Relaxed structures from a DFT study of these cases:
- a Si vacancy with added 2 H near the interface of SiO2 on the polar faces of 4H-SiC
- a Si vacancy near the interface of SiO2 on the polar faces of 4H-SiC

They can include metastable forms and reference structures, such as a clean host or a free molecule. Learned potentials proposed many of the starting structures, and made any amorphous part.

A periodic cell (C91H10O63Si119, charge +4), relaxed in r2SCAN:
283
Lattice="11.0972 0 0 -0.4268 11.089 0 -0.8096 0.6209 25.9901" pbc="T T T"
C 4.064 4.635 0.506
C 4.932 1.632 0.638
C 3.158 7.63 0.605
C 7.95 1.045 0.737
C 0.966 5.306 0.721
C 6.152 6.871 0.698
C 8.273 9.033 0.707
C 2.311 10.568 0.749
C 10.845 0.12 0.759
C 1.881 2.389 0.757
C 10.004 3.056 0.777
C 7.028 3.897 0.782
C 9.176 6.072 0.814
C 0.176 8.296 0.799
C 5.296 9.821 0.781
Si 3.624 2.901 1.223
Si 2.749 5.858 1.152
Si 6.589 2.182 1.344
Si 5.736 5.139 1.293
Si 7.847 7.328 1.348
Si 4.867 8.091 1.318
Si 1.889 8.826 1.327
Si 7.025 10.328 1.263
Si 1.454 0.669 1.37
Si 0.598 3.584 1.371
Si 8.731 4.324 1.387
Si -0.231 6.593 1.427
Si 9.979 9.507 1.372
Si 4.026 11.048 1.353
Si 9.626 1.371 1.487
C 2.745 5.856 3.122
C 6.586 2.165 3.24
C 3.615 2.91 3.163
C 5.723 5.125 3.202
C 7.869 7.331 3.239
C 4.869 8.084 3.215
C 1.898 8.818 3.228
C 7.026 10.324 3.194
C 4.027 11.049 3.242
C 1.461 0.682 3.261
C 9.594 1.401 3.331
C 0.611 3.623 3.261
C 8.729 4.369 3.268
C -0.228 6.585 3.29
C 9.994 9.534 3.262
Si 3.177 1.194 3.844
Si 5.303 3.401 3.834
Si 2.334 4.141 3.806
Si 7.432 5.607 3.848
Si 4.44 6.354 3.812
Si 1.491 7.086 3.837
Si 6.583 8.584 3.823
Si 6.163 0.443 3.85
Si 0.203 1.911 3.91
Si 8.291 2.646 3.881
Si 10.439 4.858 3.882
Si 9.576 7.818 3.879
Si 3.598 9.32 3.851
Si 0.613 10.04 3.869
Si 8.719 10.765 3.887
C 2.335 4.149 5.739
C 4.446 6.363 5.736
C 6.583 8.584 5.743
C 6.162 0.438 5.761
C 3.174 1.197 5.763
C 0.191 1.921 5.802
C 8.289 2.651 5.778
C 5.306 3.402 5.754
C 10.435 4.87 5.779
C 7.436 5.614 5.758
C 1.487 7.094 5.752
C 9.579 7.827 5.78
C 3.6 9.324 5.764
C 0.614 10.05 5.782
C 8.718 10.775 5.785
Si 7.859 7.347 6.349
Si 1.472 0.693 6.39
Si 9.57 1.417 6.376
Si 6.579 2.16 6.367
Si 3.603 2.918 6.374
Si 0.633 3.653 6.373
Si 8.721 4.379 6.363
Si 5.722 5.133 6.351
Si 2.754 5.867 6.371
Si -0.22 6.599 6.36
Si 4.876 8.087 6.353
Si 1.901 8.819 6.377
Si 10.003 9.553 6.386
Si 7.009 10.299 6.378
Si 4.025 11.051 6.37
C 1.466 0.704 8.303
C 9.566 1.418 8.274
C 6.575 2.157 8.279
C 3.603 2.922 8.3
C 0.637 3.662 8.279
C 8.725 4.38 8.27
C 5.72 5.143 8.265
C 2.753 5.876 8.302
C -0.214 6.609 8.263
C 7.861 7.355 8.257
C 4.88 8.094 8.279
C 1.899 8.827 8.296
C 10.002 9.562 8.301
C 7.007 10.306 8.3
C 4.019 11.056 8.289
Si 10.036 3.131 8.847
Si 6.985 3.889 8.837
Si 9.168 6.132 8.812
Si 7.864 0.943 8.908
Si 4.87 1.688 8.921
Si 1.9 2.434 8.917
Si 4.025 4.645 8.914
Si 1.05 5.38 8.916
Si 6.158 6.863 8.87
Si 3.182 7.601 8.911
Si 0.191 8.329 8.894
Si 8.288 9.072 8.886
Si 5.292 9.823 8.887
Si 2.316 10.559 8.902
Si -0.674 11.297 8.899
C 10.049 3.118 10.734
C 6.977 3.889 10.718
C 9.173 6.135 10.688
C 6.169 6.879 10.83
C 0.183 8.331 10.814
C 8.278 9.065 10.844
C 5.278 9.845 10.808
C 2.301 10.571 10.813
C -0.687 11.306 10.82
C 7.859 0.941 10.869
C 4.863 1.7 10.876
C 1.897 2.452 10.851
C 4.033 4.663 10.859
C 1.054 5.39 10.878
C 3.197 7.621 10.86
Si 8.733 4.368 11.1
Si 7.902 7.308 11.291
Si 1.449 0.722 11.409
Si 9.572 1.45 11.447
Si 6.583 2.199 11.441
Si 5.762 5.139 11.386
Si -0.258 6.609 11.415
Si 4.906 8.147 11.428
Si 1.884 8.851 11.413
Si 10.006 9.577 11.386
Si 6.966 10.294 11.413
Si 3.986 11.059 11.448
Si 3.587 2.951 11.49
Si 0.6 3.659 11.467
Si 2.774 5.904 11.483
C 8.757 4.342 12.839
O 8.071 7.098 13.129
C 1.431 0.731 13.291
C 5.841 5.191 13.321
C 1.854 8.857 13.305
C 9.953 9.584 13.281
C 6.596 2.228 13.41
C -0.314 6.591 13.377
C 5.05 8.267 13.45
C 6.88 10.203 13.366
C 3.962 11.064 13.391
C 9.535 1.465 13.501
C 3.572 2.996 13.478
C 0.564 3.675 13.459
C 2.831 5.971 13.453
Si 7.665 5.408 13.784
Si 8.333 2.904 13.903
Si 10.205 4.829 13.885
Si 4.628 6.457 13.939
Si 9.522 7.857 13.88
Si 0.586 10.101 13.902
Si 8.657 10.786 13.949
Si 6.068 0.509 13.969
Si 3.119 1.227 13.958
Si 0.197 1.919 14.029
Si 5.322 3.477 13.972
Si 1.41 7.155 13.954
C 6.279 8.979 13.963
Si 3.498 9.343 14.039
Si 2.26 4.26 14.087
O 6.768 8.528 15.114
C 8.711 4.514 15.182
H 1.209 7.269 15.397
O 6.03 0.374 15.575
O 2.947 1.079 15.594
O 5.49 3.692 15.61
O 3.312 8.964 15.645
O 0.633 10.254 15.559
O 8.626 10.403 15.59
O 0.4 1.692 15.727
O 2.01 4.5 15.71
O 5.015 6.304 15.694
Si 8.392 8.771 15.743
Si 1.555 0.575 16.251
H 8.666 4.594 16.266
H 5.02 7.113 16.299
Si 5.252 4.868 16.656
H 10.459 1.731 16.889
H 9.508 0.484 17.05
O 2.42 6.771 17.09
Si 3.031 8.274 17.113
Si 6.142 0.629 17.15
Si 2.377 5.147 17.157
O 7.329 1.726 17.333
O 8.594 8.387 17.254
O 9.803 1.29 17.54
O 3.895 4.665 17.455
O 4.588 8.087 17.619
O 4.792 1.275 17.744
O 1.662 0.454 17.843
O 6.346 5.242 17.751
O 6.12 10.281 17.802
O 2.142 9.161 18.09
Si 8.483 2.065 18.387
O 1.516 4.553 18.374
O 8.881 3.605 18.496
Si 5.582 8.963 18.602
O 8.952 6.279 18.684
Si 8.37 7.783 18.759
O 6.768 7.937 18.972
Si 1.496 10.372 18.981
Si 4.554 2.085 19.148
O 3.028 2.56 19.252
O 5.565 3.32 19.275
Si 5.958 4.878 19.356
Si 8.801 4.906 19.526
O 0.047 10.094 19.59
O 8.244 1.255 19.721
Si 1.914 3.64 19.692
H 4.921 5.752 19.887
O 9.098 8.612 19.895
O 4.758 9.442 19.871
O 0.572 2.867 20.172
O 7.33 4.965 20.189
O 2.506 10.665 20.212
O 5.024 1.052 20.276
O 9.913 4.735 20.645
Si 10.081 9.605 20.716
Si 4.075 10.668 20.688
O 2.475 4.556 20.91
Si 8.674 1.033 21.3
Si -0.442 3.452 21.326
O 9.194 10.817 21.302
O 9.554 2.338 21.669
O 1.042 6.56 21.747
O -0.254 8.854 21.9
O 7.323 0.88 22.163
Si 1.679 5.148 22.22
O 4.594 10.529 22.196
O 0.478 4.056 22.517
Si 0.199 7.544 22.724
Si 5.616 11.471 23.075
O 9.954 6.747 23.181
O 2.541 5.457 23.537
O 5.153 1.514 23.751
O 1.155 7.925 23.971
O 8.82 4.451 24.086
O 4.184 3.695 24.23
O 9.722 2.022 24.298
O 5.087 6.002 24.305
O 3.935 8.194 24.255
O 6.675 8.258 24.271
O 2.375 10.13 24.315
O 8.713 10.368 24.327
O 6.176 10.67 24.332
O -0.009 11.254 24.314
O 2.604 1.609 24.364
Si 9.569 5.867 24.479
Si 3.713 5.159 24.627
Si 4.076 2.195 24.737
Si 2.435 8.57 24.739
Si 5.318 7.525 24.817
Si 7.327 9.665 24.847
Si 1.49 11.335 24.894
Si 9.626 11.628 24.886
Si 8.771 3.12 25.042
O 7.406 2.155 25.324
O -0.103 5.681 25.279
O 8.53 6.762 25.351
H 0.99 3.021 25.651
H 6.252 4.508 25.678
H -0.658 8.871 25.693
H 4.449 10.454 25.678

A periodic cell (C91H10O63Si119, charge +4), relaxed in r2SCAN:
283
Lattice="11.0972 0 0 -0.4268 11.089 0 -0.8096 0.6209 25.9901" pbc="T T T"
C 4.067 4.626 0.503
C 4.934 1.625 0.634
C 3.16 7.623 0.602
C 7.954 1.038 0.732
C 0.968 5.3 0.717
C 6.154 6.863 0.694
C 8.277 9.023 0.708
C 2.313 10.56 0.748
C 10.848 0.112 0.754
C 1.884 2.382 0.754
C 10.006 3.048 0.774
C 7.03 3.89 0.779
C 9.179 6.065 0.812
C 0.179 8.289 0.797
C 5.298 9.813 0.78
Si 2.752 5.85 1.146
Si 3.627 2.893 1.218
Si 6.592 2.174 1.338
Si 5.738 5.13 1.287
Si 7.85 7.319 1.346
Si 4.869 8.082 1.314
Si 1.892 8.818 1.323
Si 7.029 10.32 1.256
Si 4.029 11.04 1.349
Si 1.455 0.662 1.365
Si 0.6 3.578 1.366
Si 8.734 4.316 1.382
Si -0.228 6.585 1.423
Si 9.982 9.5 1.368
Si 9.629 1.364 1.482
C 2.749 5.848 3.119
C 6.59 2.156 3.237
C 3.619 2.902 3.16
C 5.727 5.117 3.199
C 7.872 7.322 3.238
C 4.873 8.075 3.212
C 1.902 8.81 3.226
C 7.03 10.315 3.191
C 4.031 11.041 3.24
C 1.464 0.674 3.258
C 9.598 1.393 3.327
C 0.615 3.615 3.258
C 8.733 4.361 3.265
C -0.225 6.577 3.288
C 9.998 9.527 3.26
Si 6.168 0.435 3.845
Si 3.18 1.186 3.839
Si 5.307 3.393 3.829
Si 2.338 4.132 3.801
Si 7.436 5.599 3.844
Si 4.445 6.346 3.807
Si 1.495 7.077 3.832
Si 6.587 8.576 3.819
Si 3.603 9.312 3.846
Si 0.206 1.903 3.905
Si 8.295 2.638 3.876
Si 10.443 4.85 3.878
Si 9.58 7.81 3.875
Si 0.617 10.032 3.865
Si 8.723 10.756 3.883
C 2.34 4.14 5.736
C 4.452 6.354 5.733
C 1.492 7.085 5.749
C 6.588 8.576 5.741
C 6.168 0.429 5.758
C 3.179 1.188 5.761
C 0.196 1.912 5.798
C 8.295 2.643 5.775
C 5.311 3.393 5.752
C 10.44 4.862 5.776
C 7.441 5.606 5.756
C 9.584 7.818 5.778
C 3.605 9.315 5.761
C 0.619 10.041 5.78
C 8.723 10.767 5.782
Si 5.728 5.124 6.347
Si 7.864 7.339 6.346
Si 4.882 8.078 6.348
Si 1.477 0.684 6.384
Si 9.576 1.408 6.371
Si 6.585 2.151 6.363
Si 3.609 2.909 6.368
Si 0.638 3.644 6.368
Si 8.727 4.371 6.359
Si 2.76 5.858 6.366
Si -0.215 6.59 6.356
Si 1.905 8.81 6.371
Si 10.008 9.544 6.383
Si 7.015 10.291 6.374
Si 4.031 11.042 6.365
C 1.472 0.694 8.299
C 9.572 1.41 8.272
C 6.583 2.148 8.278
C 3.61 2.913 8.296
C 0.643 3.653 8.275
C 8.731 4.371 8.269
C 5.727 5.133 8.264
C 2.759 5.866 8.299
C -0.208 6.6 8.259
C 7.867 7.347 8.258
C 4.887 8.084 8.276
C 1.905 8.817 8.291
C 10.006 9.553 8.301
C 7.014 10.298 8.299
C 4.027 11.047 8.286
Si 10.043 3.122 8.845
Si 6.993 3.88 8.835
Si 9.174 6.123 8.81
Si 7.872 0.935 8.906
Si 4.878 1.68 8.914
Si 1.907 2.426 8.911
Si 4.032 4.636 8.909
Si 1.057 5.372 8.912
Si 6.165 6.854 8.867
Si 3.189 7.591 8.905
Si 0.197 8.319 8.89
Si 8.293 9.065 8.887
Si 5.301 9.813 8.881
Si 2.322 10.548 8.892
Si -0.668 11.288 8.896
C 10.057 3.109 10.731
C 6.985 3.88 10.719
C 9.18 6.126 10.687
C 1.905 2.442 10.845
C 6.177 6.869 10.83
C 0.189 8.322 10.809
C 5.289 9.833 10.805
C 2.309 10.559 10.802
C -0.68 11.297 10.816
C 7.869 0.934 10.875
C 4.873 1.691 10.875
C 4.041 4.654 10.856
C 1.062 5.381 10.872
C 3.205 7.611 10.856
C 8.281 9.058 10.855
Si 8.743 4.359 11.101
Si 7.909 7.297 11.295
Si 1.458 0.711 11.394
Si 6.595 2.192 11.436
Si 5.769 5.129 11.386
Si -0.25 6.599 11.412
Si 4.914 8.135 11.421
Si 1.89 8.839 11.405
Si 10.015 9.569 11.386
Si 6.971 10.291 11.419
Si 3.994 11.045 11.424
Si 9.586 1.444 11.456
Si 3.594 2.943 11.483
Si 0.608 3.651 11.464
Si 2.781 5.894 11.479
C 8.764 4.33 12.84
O 8.077 7.087 13.126
C 1.44 0.714 13.273
C 5.85 5.181 13.322
C 1.858 8.843 13.297
C 9.961 9.575 13.276
C 6.61 2.222 13.427
C 0.574 3.667 13.445
C 2.839 5.959 13.45
C -0.306 6.58 13.372
C 6.862 10.222 13.406
C 3.966 11.047 13.37
C 9.556 1.458 13.506
C 3.579 2.985 13.481
C 5.054 8.251 13.451
Si 7.678 5.398 13.788
Si 6.062 0.513 13.913
Si 3.114 1.212 13.912
Si 8.361 2.897 13.92
Si 10.216 4.817 13.883
Si 4.633 6.44 13.943
Si 9.531 7.847 13.881
Si 0.592 10.089 13.898
Si 0.227 1.911 14.037
Si 5.331 3.477 13.98
Si 1.415 7.141 13.951
C 6.271 8.96 13.985
Si 3.498 9.317 14.025
Si 8.674 10.782 13.963
Si 2.259 4.253 14.086
O 6.775 8.489 15.106
C 8.726 4.501 15.186
H 1.22 7.265 15.395
O 0.665 10.243 15.55
O 3.058 0.974 15.576
O 5.508 3.683 15.618
O 3.338 8.971 15.641
O 8.604 10.376 15.564
O 5.69 0.531 15.655
O 0.541 1.711 15.684
O 2.004 4.498 15.703
O 5.02 6.287 15.694
Si 8.416 8.766 15.744
H 4.681 0.643 15.758
Si 1.587 0.557 16.252
H 8.685 4.572 16.272
H 5.04 7.096 16.295
Si 5.257 4.855 16.673
O 2.461 6.759 17.067
Si 3.055 8.265 17.114
O 7.531 1.667 17.222
Si 2.381 5.136 17.154
O 8.616 8.35 17.238
Si 6.282 0.686 17.278
H -0.543 1.862 17.263
O 3.89 4.623 17.441
O 4.614 8.095 17.62
O 6.176 10.252 17.689
O 1.779 0.437 17.831
O 6.325 5.259 17.776
O 4.956 1.338 17.899
O 10.056 1.415 17.957
O 2.164 9.132 18.099
Si 8.646 2.035 18.397
O 1.517 4.569 18.376
O 8.713 3.646 18.535
Si 5.627 8.979 18.574
O 8.972 6.28 18.681
Si 8.402 7.78 18.754
O 6.796 7.954 18.964
Si 1.531 10.36 18.985
Si 4.577 2.163 19.279
O 3.032 2.583 19.254
O 5.535 3.425 19.425
Si 5.942 4.98 19.405
Si 8.756 4.925 19.546
O 0.088 10.092 19.593
O 8.102 1.292 19.72
Si 1.908 3.657 19.701
O 4.842 9.566 19.815
H 4.889 5.879 19.86
O 9.129 8.614 19.881
O 0.577 2.888 20.189
O 7.303 5.126 20.24
O 2.541 10.639 20.219
O 4.967 1.133 20.432
O 9.882 4.74 20.654
Si 10.089 9.63 20.696
Si 4.096 10.694 20.718
O 2.472 4.577 20.917
O 9.179 10.839 21.244
Si 8.635 1.044 21.254
Si -0.463 3.46 21.322
O 9.535 2.336 21.642
O 1.035 6.579 21.751
O -0.27 8.882 21.906
O 7.329 0.863 22.187
Si 1.661 5.159 22.222
O 4.625 10.475 22.213
O 0.455 4.074 22.517
Si 0.187 7.567 22.719
Si 5.625 11.452 23.086
O 9.948 6.76 23.183
O 2.53 5.455 23.541
O 5.14 1.489 23.749
O 1.145 7.938 23.971
O 8.821 4.45 24.085
O 4.184 3.688 24.223
O 9.727 2.018 24.294
O 5.085 5.994 24.302
O 3.933 8.184 24.252
O 6.674 8.252 24.267
O 2.387 10.131 24.316
O 8.717 10.357 24.325
O -0.007 11.242 24.313
O 2.596 1.61 24.366
O 6.178 10.667 24.359
Si 9.57 5.867 24.472
Si 3.709 5.152 24.619
Si 4.074 2.187 24.731
Si 2.434 8.568 24.733
Si 5.317 7.517 24.811
Si 7.331 9.655 24.848
Si 1.491 11.33 24.891
Si 9.626 11.621 24.876
Si 8.775 3.115 25.035
O 7.409 2.151 25.32
O -0.103 5.678 25.275
O 8.532 6.759 25.351
H 0.993 3.013 25.648
H 6.254 4.501 25.674
H -0.654 8.863 25.691
H 4.45 10.446 25.678

A periodic cell (C91H10O63Si119, charge +4), relaxed in r2SCAN:
283
Lattice="11.0972 0 0 -0.4268 11.089 0 -0.8096 0.6209 25.9901" pbc="T T T"
C 4.051 4.637 0.502
C 4.913 1.639 0.646
C 3.151 7.624 0.598
C 10.838 0.114 0.75
C 7.945 1.039 0.728
C 0.958 5.302 0.715
C 6.145 6.867 0.689
C 8.267 9.025 0.701
C 2.302 10.561 0.744
C 1.874 2.385 0.751
C 9.999 3.051 0.772
C 7.02 3.891 0.77
C 9.169 6.066 0.806
C 0.169 8.29 0.791
C 5.287 9.818 0.776
Si 2.74 5.856 1.148
Si 3.611 2.904 1.224
Si 6.581 2.177 1.333
Si 5.728 5.134 1.28
Si 7.841 7.321 1.339
Si 4.86 8.086 1.309
Si 1.882 8.819 1.319
Si 7.019 10.321 1.252
Si 4.017 11.045 1.347
Si 1.446 0.664 1.361
Si 0.591 3.58 1.365
Si 8.725 4.317 1.376
Si -0.238 6.587 1.418
Si 9.972 9.501 1.362
Si 9.62 1.365 1.479
C 2.739 5.849 3.116
C 6.583 2.156 3.23
C 3.608 2.906 3.16
C 5.719 5.117 3.191
C 7.864 7.322 3.231
C 4.865 8.075 3.206
C 1.894 8.81 3.221
C 7.022 10.315 3.185
C 4.022 11.042 3.236
C 1.456 0.674 3.252
C 9.591 1.393 3.323
C 0.607 3.615 3.254
C 8.725 4.36 3.258
C -0.233 6.576 3.281
C 9.991 9.526 3.253
Si 6.16 0.434 3.839
Si 3.172 1.186 3.835
Si 5.299 3.393 3.824
Si 2.329 4.134 3.801
Si 7.428 5.598 3.837
Si 4.437 6.345 3.802
Si 1.487 7.078 3.829
Si 6.58 8.575 3.813
Si 3.595 9.312 3.841
Si 0.199 1.902 3.9
Si 8.287 2.637 3.87
Si 10.434 4.849 3.872
Si 9.572 7.809 3.868
Si 0.609 10.032 3.858
Si 8.716 10.755 3.877
C 5.305 3.39 5.744
C 2.333 4.137 5.732
C 7.434 5.602 5.747
C 4.446 6.35 5.726
C 1.486 7.083 5.743
C 6.582 8.572 5.732
C 6.162 0.426 5.75
C 3.173 1.185 5.754
C 0.191 1.908 5.792
C 8.288 2.639 5.768
C 10.434 4.858 5.769
C 9.578 7.815 5.769
C 3.599 9.313 5.754
C 0.614 10.039 5.772
C 8.717 10.763 5.774
Si 5.721 5.12 6.341
Si -0.221 6.587 6.348
Si 7.858 7.334 6.336
Si 4.876 8.074 6.34
Si 1.472 0.681 6.379
Si 9.57 1.404 6.364
Si 6.579 2.147 6.355
Si 3.602 2.906 6.362
Si 0.632 3.64 6.362
Si 8.72 4.367 6.352
Si 2.754 5.854 6.361
Si 1.9 8.807 6.364
Si 10.003 9.54 6.374
Si 7.009 10.287 6.365
Si 4.025 11.039 6.357
C -0.213 6.595 8.249
C 7.862 7.339 8.245
C 1.469 0.689 8.293
C 9.568 1.403 8.262
C 6.577 2.142 8.267
C 3.606 2.907 8.288
C 0.639 3.646 8.267
C 8.727 4.365 8.258
C 5.722 5.126 8.257
C 2.755 5.859 8.291
C 4.882 8.077 8.265
C 1.902 8.812 8.283
C 10.005 9.547 8.29
C 7.01 10.291 8.288
C 4.022 11.043 8.278
Si 10.038 3.115 8.835
Si 6.989 3.872 8.826
Si 9.17 6.116 8.8
Si 7.867 0.93 8.893
Si 4.874 1.676 8.906
Si 1.904 2.42 8.908
Si 4.026 4.627 8.907
Si 1.051 5.364 8.902
Si 6.16 6.846 8.858
Si 3.184 7.583 8.895
Si 0.195 8.312 8.88
Si 8.291 9.055 8.87
Si 5.295 9.805 8.867
Si 2.319 10.543 8.886
Si -0.671 11.282 8.887
C 10.053 3.1 10.718
C 6.983 3.869 10.707
C 9.177 6.117 10.677
C 1.904 2.433 10.842
C 6.174 6.858 10.818
C 3.199 7.6 10.843
C 0.19 8.313 10.802
C 8.284 9.044 10.827
C 5.283 9.822 10.789
C 2.311 10.551 10.801
C -0.68 11.288 10.805
C 7.864 0.924 10.857
C 4.872 1.688 10.87
C 4.037 4.639 10.851
C 1.056 5.372 10.852
Si 8.74 4.349 11.091
Si 7.905 7.287 11.282
Si 1.457 0.703 11.394
Si 9.581 1.434 11.44
Si 6.594 2.185 11.428
Si 5.766 5.115 11.382
Si -0.252 6.587 11.401
Si 4.908 8.118 11.401
Si 1.89 8.829 11.394
Si 10.014 9.559 11.367
Si 6.975 10.273 11.378
Si 4 11.046 11.408
Si 3.59 2.931 11.496
Si 0.604 3.645 11.451
Si 2.772 5.879 11.469
C 8.762 4.322 12.829
O 8.072 7.085 13.113
C 1.445 0.701 13.268
C 5.85 5.161 13.291
C 1.865 8.837 13.31
C 9.963 9.557 13.254
C 6.883 10.181 13.333
C 6.613 2.212 13.438
C 0.57 3.661 13.422
C 2.825 5.94 13.405
C -0.306 6.572 13.366
C 5.04 8.233 13.435
C 3.991 11.055 13.384
C 9.553 1.445 13.473
C 3.577 2.963 13.512
Si 7.663 5.376 13.78
Si 6.113 0.493 13.875
Si 8.369 2.888 13.914
Si 10.214 4.805 13.874
Si 1.425 7.113 13.935
Si 9.526 7.832 13.859
C 6.276 8.95 13.935
Si 3.537 9.322 13.909
Si 0.574 10.087 13.9
Si 8.682 10.768 13.93
Si 3.112 1.188 13.969
Si 0.219 1.91 14.009
Si 5.334 3.475 14.01
Si 4.62 6.395 13.983
Si 2.253 4.249 14.073
O 6.752 8.528 15.097
C 8.728 4.485 15.175
H 1.265 7.256 15.382
O 8.594 10.363 15.533
O 2.967 0.843 15.603
O 0.488 1.746 15.646
O 5.541 3.699 15.63
O 4.845 6.257 15.604
O 0.564 10.238 15.559
O 5.726 11.29 15.639
O 1.983 4.532 15.684
Si 8.417 8.751 15.722
O 3.34 9.218 15.743
H 5.945 10.343 15.766
H 3.085 10.154 15.961
Si 1.452 0.581 16.254
H 8.686 4.545 16.26
Si 5.219 4.988 16.576
Si 2.397 5.136 17.133
O 2.433 6.78 17.096
O 8.577 8.371 17.229
Si 6.351 0.731 17.308
O 7.647 1.648 17.259
Si 3.059 8.232 17.279
O 3.896 4.632 17.422
O 4.997 1.462 17.732
O 6.307 5.34 17.703
O 1.683 0.466 17.839
O 4.566 8.193 17.787
O 6.146 10.312 17.847
O 10.112 1.425 18.094
O 2.077 9.165 18.104
O 1.522 4.586 18.359
Si 8.686 2.068 18.465
O 8.757 3.68 18.543
H -0.246 1.723 18.642
O 9.008 6.315 18.681
Si 5.629 9.006 18.711
Si 8.409 7.804 18.751
O 6.815 7.979 19.024
Si 1.496 10.416 19.005
Si 4.605 2.218 19.164
O 3.044 2.594 19.229
Si 5.937 5.043 19.311
O 5.541 3.482 19.37
Si 8.756 4.964 19.542
Si 1.931 3.684 19.676
O 0.082 10.2 19.685
O 8.038 1.4 19.789
H 4.882 5.924 19.801
O 9.168 8.653 19.846
O 4.891 9.542 20.003
O 0.577 2.913 20.151
O 7.286 5.178 20.182
O 2.567 10.698 20.179
O 5.043 1.135 20.256
O 9.863 4.76 20.674
Si 10.057 9.667 20.729
Si 4.108 10.766 20.719
O 2.475 4.606 20.896
Si 8.606 1.091 21.292
Si -0.454 3.489 21.317
O 9.101 10.85 21.257
O 9.583 2.337 21.653
O 1.017 6.61 21.727
O -0.316 8.904 21.935
O 7.317 0.943 22.247
Si 1.668 5.2 22.201
O 4.537 10.664 22.251
O 0.482 4.093 22.496
Si 0.167 7.579 22.718
Si 5.613 11.53 23.136
O 9.94 6.753 23.176
O 2.525 5.524 23.519
O 5.187 1.575 23.845
O 1.128 7.942 23.969
O 8.821 4.446 24.08
O 4.087 3.705 24.212
O 3.923 8.18 24.245
O 9.74 2.025 24.291
O 5.077 5.99 24.306
O 6.667 8.251 24.261
O 2.378 10.124 24.314
O 8.695 10.371 24.316
O -0.017 11.23 24.311
O 2.592 1.594 24.358
O 6.149 10.656 24.354
Si 9.564 5.865 24.47
Si 3.679 5.181 24.616
Si 2.424 8.563 24.73
Si 4.039 2.217 24.758
Si 5.31 7.517 24.806
Si 7.316 9.658 24.841
Si 1.481 11.32 24.889
Si 9.619 11.623 24.873
Si 8.781 3.115 25.034
O 7.429 2.135 25.32
O -0.108 5.678 25.272
O 8.523 6.756 25.345
H 0.986 3.019 25.645
H 6.245 4.502 25.665
H -0.662 8.864 25.685
H 4.438 10.451 25.674
